orthorhombic Ti2V4Pd3 (space group Fmm2)
functional: HSE
volume: 14 Å³ per atom

tetragonal Ag4Al3 (space group I4mm), +2.4% biaxial strain in the (001) plane
functional: GGA-PBEsol
volume: 16 Å³ per atom

EuAg4Sn (space group F-43m)
functional: PET-OMat-S (machine-learned potential)
volume: 22 Å³ per atom

rhombohedral BaLa2SnO6 (space group R-3)
functional: WC
volume: 17 Å³ per atom